Simulation summary

Formula & Space group & Method & Debye temperature from elastic constants [K] \\
\hline
TiAg$_3$ & #194 & EAM (force field) & 246.7 \\
GaBAsSb & #25 & PET-MAD-S 1.6 (machine-learned potential) & 373.9 \\
MgV2O6 & C2/m & PBEsol & 411.3 \\
BeCuGaSe3 & Cm & PBEsol & 321.6 \\
Mg$_2$CdZnSe$_4$ & #115 & PBEsol & 224.4 \\
CuGaSn & F-43m & PBEsol & 220.7 \\
NbRuCu2 & P4/mmm & PBEsol & 355.3 \\
TlMgGaCl$_6$ & #149 & PBEsol & 182.2 \\
Ge$_2$Si$_2$C & #160 & PBEsol & 441.5 \\
NiAg$_2$Cu$_3$ & #10 & PBEsol & 309.9 \\
Ti$_5$Ga & #65 & HSE06 & 446.3 \\
HgPb$_3$S$_3$Se & #47 & PBEsol & 187.5 \\